With r2SCAN+rVV10, we obtain for initially bare Au(111), after adsorbing 10.3 Cl per nm² (0.87 nm² cell) (remark: a rebuilt layer, which a real surface needn't reach; from a provisional projection) a ⟨ICOHP⟩ of intact Au–Au back bonds, before modification, surface Au sites taking up 1 added Cl of -0.67 eV and an average back-bond ICOHP to Au after surface modification (unbroken bonds, surface Au with 1 added Cl) of -0.67 eV.